GW (G₀W₀@PBEsol) predicts that the (001) surface of Ca2MgO3 (Immm) (9.8 Å film) (remark: doubtful) has a calculated band-gap energy of 3.76 eV. DFT-PBEsol predicts that RbNaTeBr6 (P312) has a bulk modulus of 9 GPa. PET-OMat-S (machine-learned potential) gives an orthorhombic GaIn2Sb3(010) slab (Imm2, no. 44) (13.5 Å thick) a surface energy γ of 0.36 J/m^2. DFT-r2SCAN predicts that a neutral vacant gallium site (Va_Ga) in tetragonal Ga2Rh2Sr (I4/mmm, no. 139) (cell size N_atoms = 25) has a D(E) averaged from about 0.4 eV below to about 0.4 eV above EF of 0.334 states/eV per atom. optB88-vdW predicts that a neutral vacant ruthenium site (Va_Ru) in tetragonal PdRuZr4 (P4/mmm, no. 123) (24-atom host supercell, chemical potentials taken from the elemental phases) (remark: doubtful: it includes the strain energy of another functional's geometry) has a defect formation energy of 1.80 eV. DFT-HSE06 gives neutral antisite gold on the copper sublattice (Au_Cu) in monoclinic CuAu4 (C2/m, no. 12) (cell size N_atoms = 30) a D(E) averaged from about 0.4 eV below to about 0.4 eV above EF of 0.231 states/eV per atom. DFT-r2SCAN predicts that a rhodium atom occupying a ruthenium lattice site (Rh_Ru) in rhombohedral RuNa4H6 (R-3c, no. 167) (sublattice concentration 1/4) (remark: doubtful) has a net spin magnetization integrated over the cell of 0.407 μB and a maximum local spin moment of 0.102 μB. DFT-HSE06 predicts that Al substituting for Si in Mo6GaSi (Pm-3) (1 in 4) has a substitutional energy of 0.40 eV.